When the recoil ejection of Ru from the surface of bare (10-10) face of Ru (kick 25° from the outward normal at a random open azimuth to the outermost Ru, which has 8 Ru–Ru bonds to the surface, 0.92 nm² cell at 0 K) is calculated with r2SCAN, the average Ru-Ru bond length to the surface before the kick is 2.63 Å, the q_Bader of the kicked Ru (before the kick) is -0.05 e and the mean Bader charge on the bonded Ru neighbors before the kick is -0.01 e.